{"compound": "TaGeSb", "system": "(100) surface slab, ~7 Å thick, indexed on the ordered crystal's axes, outermost Ta replaced by V", "method": "LDA", "work function [eV]": 4.7}
{"compound": "CaZn11", "space_group": "I41/amd", "system": "neutral Zn vacancy (site 1 of 3), 24-atom cell", "method": "HSEsol", "density of states within about 0.4 eV of the Fermi level [states/eV per atom]": 0.194}
{"compound": "ZnCu2SiS2Se2", "space_group": "P1", "method": "PBEsol", "remark": "doubtful: it relaxed to a cell whose proportions differ from the given one's by over 8%", "hole mass (harmonic mean over directions) [m_e]": 0.350}
{"compound": "Al4GaB3N8", "space_group": "Cm", "system": "neutral nitrogen vacancy (VN) (site 3 of 8), supercell size: 32 atoms, reference: pure elements", "method": "PET-OMat-S (machine-learned potential)", "formation energy [eV]": 3.5}
{"compound": "AlAu2Hf", "space_group": "Fm-3m", "method": "HSE06", "density of states within about 0.4 eV of the Fermi level [states/eV per atom]": 0.231}
{"compound": "TaZr5Ge4", "space_group": "P4/m", "system": "neutral germanium self-interstitial (Ge_i), 30 atoms per supercell", "method": "r2SCAN", "largest shift of a host atom [Å]": 0.521}
{"compound": "Hf3Si2", "space_group": "P4/mbm", "system": "Pd substituting for Si, 6.25% Pd", "method": "PBEsol", "density of states within about 0.4 eV of the Fermi level [states/eV per atom]": 0.680}
{"compound": "(100) CdCs2GeTe4 surface", "space_group": "I-42m", "system": "d_slab = 13.5 Å", "method": "PBEsol", "ionization potential [eV]": 5.1}
{"compound": "Sc2NS", "space_group": "P6_3/mmc", "method": "HSE06", "calculated band gap [eV]": 0.0}
{"compound": "MgCdZn2Se4", "space_group": "Cm", "system": "(010) surface, 6.2 Å film", "method": "r2SCAN", "ionization potential [eV]": 6.0}
{"compound": "(100) Al2PtRhLa surface", "space_group": "P4/nmm", "system": "d_slab = 8.7 Å", "method": "vdW-DF3-opt1", "calculated band gap [eV]": 0.0}
{"compound": "Fe4MnSc", "space_group": "F-43m", "system": "osmium atom occupying an iron lattice site (OsFe), site fraction 1/16", "method": "r2SCAN", "density of states within about 0.4 eV of the Fermi level [states/eV per atom]": 0.996, "spin polarisation near the Fermi level [%]": -40.40, "net spin moment of the cell [μB]": 46.98, "largest spin moment on one atom [μB]": 3.793}